Simulation summary

Q: What does hybrid DFT (HSE06) give for the (V_{As}–Si_{As}) defect complex in zinc-blende gallium(III) arsenide [F-43m, no. 216] (net spin 0 μB at charge 0 and 1 μB at charge -1) (remark: one charge is never the lowest (negative U); such barriers missed their lab check, and real ones can be far lower)?
A: The classical electron-capture energy barrier from the crossing of the configuration-coordinate curves, initial charge 0 is 0.03 eV and the activation barrier for capture of an electron at charge 0, Marcus model is 0.02 eV.

Q: What does rev-vdW-DF2 give for an ordered monolayer of the thiol C6H6S (R-SH → RS* + ½ H2, R = phenyl) on unmodified niobium (110) (3.72 molecules per nm², 2 per cell) (remark: a ring has leant over, and binds through its carbons)?
A: The average number of bonds to the surface is 9 per molecule, the average C–Nb bond length (molecule–surface) is 2.50 Å and the average S–Nb bond length (molecule–surface) is 2.58 Å.

Q: What does r²SCAN+rVV10 give for a shorted capacitor of polar (Pca21) Hf0.5Zr0.5O2 (001) between RuAl(110) electrodes (8 cation planes thick, ordered alloy, CsCl-type RuAl strained to fit the film, abrupt single-domain model, polarization counted from cubic fluorite, with 1 O added for each outermost cation at its top interface, polarized away from the top interface, at the interface that the polarization points away from) (remark: not checked against measurements; an electrode reconstructed)?
A: The area-normalised count of contacts from film oxygen to electrode aluminum is 21.5 per nm², the shortest O(film)–Al(electrode) distance is 1.75 Å, the average O(film)–Al(electrode) contact distance is 1.90 Å, the area-normalised count of contacts from film oxygen to electrode ruthenium is 20.2 per nm², the shortest O(film)–Ru(electrode) distance is 2.03 Å and the average O(film)–Ru(electrode) contact distance is 2.18 Å.

Q: What does LAK on r²SCAN geometries give for an H atom (neighbours Ga at 1.69 Å (which has 4 O), In at 1.91 Å (5 O); nearest O at 2.51 and 2.60 Å) at an O vacancy with one H 6.8 Å away (charge +1; as H on metal; the missing O was bonded to 2 In, 1 Ga and 1 Zn; the metals nearest to the vacant site are Zn at 1.9 Å, In at 1.9 Å, Ga at 2.3 Å, In at 2.5 Å and In at 3.4 Å) in a-InGaZnO (In:Ga:Zn = 3:2:1) (remark: such values missed their lab check, which had only other elements; a learned potential made the glass; includes a lasting rearrangement of the glass)?
A: The ²H QCC (C_Q) is 0.071 MHz and the EFG tensor asymmetry is 0.14.

Q: What does rev-vdW-DF2 give for AlCl2(ads) on AlCl-precovered Rh(111) with an AlCl areal density of 9.9 × 10^14 cm⁻² (1.01 nm² cell) (remark: this method missed its lab check on clean surfaces; an adsorbed state may be short-lived; it binds differently on the clean surface)?
A: The E_ads − E_ads(clean surface), positive if weaker is 1.52 eV.

Task: estimate the B3LYP-D4/C-PCM with 12 explicit outer waters result for [Mn(C2H4NO2)2(H2O)2] (solvent: water) (octahedral, sextet, ligand bound by 2 amine N and 2 carboxyl O; ligand, in any protonation state: glycinate).
Answer: average bond distance between Mn and the carboxyl O of the ligand 2.204 Å, mean manganese–amine nitrogen bond length 2.253 Å, mean Mn–O(H2O) bond length 2.252 Å, number of H-bonds donated by the solute to the outer waters 7 and hydrogen-bond number N_HB (donor: outer waters, acceptor: solute) 7

Task: estimate the HSE06 on r²SCAN geometries result for a Ga atom (neighbours O at 1.82, 1.82, 1.88 and 1.88 Å; nearest metal Ga at 3.03 Å; 3.62 Å from the defect) at an O vacancy holding two H (charge +1; as two H on metals; the missing O was bonded to 2 Ga and 1 Zn; nearest metals Ga at 1.8 Å, Ga at 2.2 Å, Zn at 2.3 Å, Ga at 2.9 Å and Ga at 3.2 Å) in amorphous Ga-Zn-O with Ga:Zn = 5:1 (remark: a learned potential made the glass; the structure isn't a minimum in HSE06; this form is never the stable one in HSE06).
Answer: spin-up minus spin-down s-electron count in the atomic PAW sphere 0.000 electrons, spin-up minus spin-down p occupancy of the atom's PAW sphere 0.000 electrons and local d spin magnetization in the PAW sphere 0.000 electrons

Q: What does LAK on r²SCAN geometries give for an O atom (bonded to 1 Ga and 3 Zn; 3.68 Å from the defect) at an O vacancy holding one H (charge +1; as H on metal; the missing O was bonded to 1 Ga and 3 Zn; nearest metals Ga at 1.7 Å, Zn at 2.0 Å, Zn at 2.3 Å, Zn at 2.4 Å and Zn at 3.4 Å) in amorphous Ga-Zn oxide (Ga:Zn = 1:5) (remark: such values missed their lab check; a learned potential made the glass)?
A: The C_Q(¹⁷O) is 1.81 MHz.

Q: What does G0W0 from r²SCAN + r²SCAN relaxation energies give for vanadium (V, which isn't a vacancy) on Ge's site in rutile GeO2 [P42/mnm] (remark: less sure for a partly filled d or f shell; the host's gap may be too narrow; not converged with the cell's size; not checked against measurements)?
A: The (+1/0) level relative to the valence band maximum is 1.38 eV.

Q: What does r²SCAN+rVV10 give for an F atom (bonded to Xe) of intact adsorbed XeF2 on fluorinated monoclinic HfO2(-111), with 18.3 F per nm² (coverage 0.76 per nm²) (remark: the surface is metastable, as it has a lower form; a bond of the surface opens)?
A: The interatomic distance between bonded F and Xe atoms is 1.93 Å and the height above the topmost non-hydrogen atom of the adsorbate-free surface is 2.9 Å.

Task: estimate the DFT (r2SCAN) result for Si diffusion along the Σ11 (332)[1-10] symmetric tilt grain boundary in bcc Mo (remark: this method missed its lab check).
Answer: activation enthalpy of diffusion in the [1-10] direction, including any defect formation enthalpy 3.07 eV, activation enthalpy of diffusion in the [11-3] direction, including any defect formation enthalpy 2.71 eV, activation energy difference relative to bulk diffusion, along the easiest direction -1.53 eV and activation energy in the easiest direction minus the bulk value, plus the segregation energy -2.21 eV

Q: What does hybrid DFT (HSE06) give for Ca_{Si} in 4H-silicon carbide [P63mc, no. 186] (4H polytype, charge 0, spin 1, on the quasi-cubic site of Si, about Cs symmetry, nucleus: C with 3 Si at 1.81 to 1.82 Å and 1 Ca at 2.23 Å, 3.72 Å from the atom with the most spin)?
A: The ¹³C hyperfine tensor eigenvalue with the smallest absolute value is -0.48 MHz, the intermediate-magnitude principal value of the ¹³C hyperfine tensor is -0.67 MHz, the principal ¹³C hyperfine coupling constant of largest magnitude is 22.9 MHz and the core-polarization contribution to the ¹³C isotropic hyperfine coupling constant is -8.98 MHz.

Q: What does LAK on r²SCAN geometries give for an O atom (bonded to 2 In and 1 Zn; 3.19 Å from the defect) at two interstitial H from a split H2 (charge 0; as one H on metal and a hydroxyl; the metals nearest to either H are Zn at 1.7 Å, Zn at 1.8 Å, In at 2.7 Å, Zn at 2.7 Å and Zn at 2.7 Å) in a-InGaZnO (In:Ga:Zn = 5:1:6) (remark: such values missed their lab check; a learned potential made the glass)?
A: The C_Q(¹⁷O) is 4.18 MHz.

Q: What does RPBE ΔSCF on r²SCAN+rVV10 geometries give for a Br atom (bonded to Si, and to Ru of the surface; one of 3 alike) of intact adsorbed SiBr4 on O(2×2)/Ru(0001) surface with hcp-site O at 1/4 ML coverage (coverage 0.99 per nm²) (remark: its lab check passed, but had no case like this; at best metastable, as a reacted form is lower)?
A: The Br 3d5/2 binding energy (referenced to the Fermi level, calibrated to one measured line) is 69.32 eV.

Task: estimate the r²SCAN molecular dynamics result for the recoil ejection of Cl from the surface of rearranged form of amorphous Al2O3 with OH, then modified (added HCl: 3.6 per nm²) (kick along the outward normal to the Cl atom, which has no covalent bonds to the surface and is outermost, 1.11 nm² cell at 0 K, one trajectory after a recoil of 6.957 eV) (remark: a learned potential made the glass).
Answer: mag. moment on the Cl (atomic spheres, 8.68 fs) 0.00 μ_B, mag. moment on the Cl (atomic spheres, 17.68 fs) 0.00 μ_B, mag. moment on the Cl (atomic spheres, 26.68 fs) 0.00 μ_B, mag. moment on the Cl (atomic spheres, 35.68 fs) 0.00 μ_B, mag. moment on the Cl (atomic spheres, 46.18 fs) 0.00 μ_B and mag. moment on the Cl (atomic spheres, 56.68 fs) 0.00 μ_B

Task: estimate the r²SCAN+rVV10 result for monolayer TaOBrI in the NbOI2 structure, Br on the upper side and I on the lower side (relaxed from a polar start) (remark: not checked against measurements; it has no polar well).
Answer: valence band maximum relative to the vacuum above (at X) -5.766 eV and CBM at Y vs. vacuum (top surface) -4.575 eV

Q: What does RPBE//r²SCAN+rVV10 give for Ge(100)-(2×1), with one OH and one H on each dimer, and every OH on the same side of the row, after replacing 3.1 OH per nm² by Cl (1.28 nm² cell) (remark: r2SCAN+rVV10 missed its lab check on level shifts)?
A: The surface-modification-induced change in vacuum level relative to the electrostatic potential at the slab center is 0.86 eV.

Task: estimate the r²SCAN+rVV10 result for a free-standing (112) film of 8 cation layers cut from tetragonal (P42/nmc) ZrO2 (indexed on a 3.6 × 3.6 × 5.2 Å cell, with 2 H2O taken up on each face per 37 Å² cell) (remark: this method missed its lab check; the bare film is only metastable; it may have no barrier to the lower form; only metastable).
Answer: binding energy per adsorbed H2O relative to the pristine film (negative for favorable binding) -1.942 eV

Task: estimate the rev-vdW-DF2//r²SCAN+rVV10 result for a reconstructed hydroxylated tetragonal SrTiO3(001), SrO-terminated, with OH bridging two Sr and lattice OH, after adsorbing 5.0 HCl per nm² (1.21 nm² cell) (remark: a rebuilt layer, which a real surface needn't reach).
Answer: surface-modification-induced change in vacuum level relative to the electrostatic potential at the slab center 1.46 eV

Q: What does r²SCAN on HSE06 geometries give for the (Zr_{Al}–Ga_{Al}) defect complex in wurtzite aluminum nitride [P63mc, no. 186] (charge 0, spin 1/2, about Cs symmetry, nucleus: Al with 4 N at 1.87 to 1.92 Å, 3.0 Å from the atom with the most spin)?
A: The ²⁷Al quadrupolar coupling constant is -2.57 MHz and the Voronoi spin population of the atom is 0.013 electrons.

Task: estimate the HSE06 on r²SCAN geometries result for an O atom (bonded to 3 Ga; 3.46 Å from the defect) at an O vacancy holding two H (charge +2; as one H on metal and a hydroxyl; the missing O was bonded to 2 Ga and 1 Zn; nearest metals Ga at 1.8 Å, Ga at 1.9 Å, Zn at 2.6 Å, Ga at 2.9 Å and Ga at 3.7 Å) in a-InGaZnO (In:Ga:Zn = 1:4:1) (remark: such values missed their lab check; a learned potential made the glass).
Answer: C_Q(¹⁷O) 6.22 MHz

Task: estimate the r²SCAN ΔSCF result for an In atom (with a share of the trapped electrons; neighbours O at 2.24, 2.29 and 2.39 Å; nearest metal Zn at 3.03 Å; 4.14 Å from the defect) at interstitial H (charge -1; as a hydroxyl; nearest metals Ga at 2.4 Å, Ga at 2.4 Å, Zn at 2.6 Å, Ga at 3.2 Å and Ga at 3.3 Å) in a-InGaZnO4 model prepared by cooling at 3 K/ps (remark: not checked against measurements; a learned potential made the glass; it may ionize in a larger cell; metals trap two of the electrons, and in HSE06 such forms are almost never as stable as charge +1; without the cell's charged background, about 0.2 eV higher per unit of positive charge).
Answer: ΔE_B(In 3d) with respect to the pristine-film In average -0.82 eV

Q: What does DD-r²SCAN give for the (N_{O}–Ge_{Y}) defect complex in C-type yttria (in its lowest form at each charge) (remark: not checked against measurements)?
A: The algebraically smallest eigenvalue of P_ij, the elastic dipole tensor, in the -2 charge state with E_F at the valence-band edge (positive if the crystal expands) is 8.0 eV, the middle eigenvalue of the elastic dipole tensor, charge state -2, E_F at the valence band maximum (positive for lattice expansion) is 9.9 eV and the maximum eigenvalue of the elastic dipole tensor P_ij for q = -2 and E_F = E_VBM (positive = expansive) is 14.8 eV.

Task: estimate the HSE06-D3(BJ)//r²SCAN+rVV10 result for the etch step (*Si)SiI3 + I(g) → *Si• + SiI4(g) (I• breaking the last Si-Si back bond; once the site has reacted with 2 HI) on Si(111) with one H bonded to every outermost Si atom (1.15 nm² cell) (remark: this method missed its lab check on barriers; its electronic state is in doubt; other bonds change too; semilocal DFT tends to lower or remove radicals' barriers; the path was followed in a higher electronic state).
Answer: activation energy E_a, referenced to the adsorbed state 1.31 eV and energy barrier of the back reaction from the adsorbed products 2.54 eV

Q: What does hybrid DFT (HSE06) give for interstitial H near the SiO2/Si0.5Ge0.5(001) interface, with Si0.5Ge0.5 strained to match Si (0.9 Å into the amorphous SiO2 from interface 2, bonded to 1 O at charge +1, bonded to 1 Si at charge -1) (remark: one site in one model; its rebonding leaves an atom further out short of a bond; this method missed its lab check; includes rebonding)?
A: The optical (vertical) defect level for charge 0 → +1, referenced to the valence band edge of Si0.5Ge0.5 is -0.14 eV, the reorganisation energy released in charge state +1 after vertical charge transition from 0 is 0.44 eV and the configuration-coordinate difference ΔQ between the +1 and 0 charge states is 7.7 amu^½ Å.

Q: What does r²SCAN on HSE06 geometries give for Mn_{Si} in zinc-blende Si0.5Ge0.5 [F-43m, no. 216] (an ordered alloy, charge +1, spin 1, about Td symmetry, nucleus: Si with 4 Ge at 2.40 Å, 6.8 Å from the atom with the most spin, mean of 12 alike) (remark: may be spin-contaminated; the isotropic part lacks core polarization)?
A: The A_iso(²⁹Si) is -0.80 MHz and the silicon-29 dipolar hyperfine coupling constant (A∥ − A_iso)/2 is 0.17 MHz.

Task: estimate the r²SCAN+rVV10 result for the band of the Mo-Cl stretch of Cl bonded to Mo (one mode per cell) at the reacting site after the step O-MoCl4* + AlEt3 → O-MoEtCl3* + AlEt2Cl (earlier: MoCl5 binds at O-H and loses Cl as HCl) on α-cristobalite SiO2(101) surface with 4.9 single silanol groups per nm² (1.6 nm² cell) (remark: the product may have lower forms).
Answer: mean bond distance of the stretching bonds 2.252 Å and Cartesian harmonic force constant k coupling the two atoms along their bond 14.2 eV/Å²

Q: What does r²SCAN on HSE06 geometries give for Pt_{Ga} in wurtzite gallium(III) nitride (charge -1, spin 1, about C3v symmetry, nucleus: Ga with 4 N at 1.90 to 1.96 Å, 3.03 Å from the atom with the most spin, mean of 3 alike) (remark: the isotropic part lacks core polarization; in a test radical the isotropic part was over 25% off the all-electron value)?
A: The isotropic hf interaction constant a of ⁶⁹Ga is 22.6 MHz and the Ga-69 dipolar hyperfine constant A_dip (A∥ = A_iso + 2A_dip) is 1.99 MHz.

Task: estimate the RPBE on r²SCAN geometries result for Ir_{Si} in hexagonal tantalum disilicide [P6222, no. 180] (rich limits set by the pure elements or spontaneous vacancies, ignoring other compounds) (remark: not checked against measurements).
Answer: solution energy of Ir under Ta-rich conditions, relative to bulk Ir 0.11 eV and solution energy of Ir under Si-rich conditions, relative to bulk Ir 0.77 eV

Task: estimate the DFT (r2SCAN) result for an O atom (bonded to 3 Ga; 3.43 Å from the defect) at an O vacancy (charge +2; the missing O was bonded to 3 Ga; nearest metals Ga at 1.9 Å, Ga at 1.9 Å, Ga at 2.0 Å, Ga at 3.1 Å and Ga at 3.2 Å) in amorphous-phase Ga2O3 (remark: such values missed their lab check; a learned potential made the glass).
Answer: C_Q(¹⁷O) 4.26 MHz and EFG tensor asymmetry 0.33

Task: estimate the r²SCAN-D4//ωB97X-D3(BJ) result for gaseous ScCl3(NCMe) (name: (acetonitrile)trichloroscandium) (remark: not checked against measurements).
Answer: adiabatic EA with rearrangement of the anion 1.61 eV and anion VDE (rearranged anion structure) 3.32 eV

Task: estimate the LAK on r²SCAN geometries result for the 12 In atoms in amorphous In-Zn-O with In:Zn = 1:5 (defect-free, quenched sample 6) (remark: such values missed their lab check, which had only other elements; a learned potential made the glass).
Answer: ¹¹⁵In C_Q magnitude averaged over all sites 193 MHz, mean absolute ¹¹⁵In quadrupolar coupling constant C_Q over the 5 sites coordinated by 5 O atoms 184 MHz and mean absolute ¹¹⁵In quadrupolar coupling constant C_Q over the 6 sites coordinated by 6 O atoms 192 MHz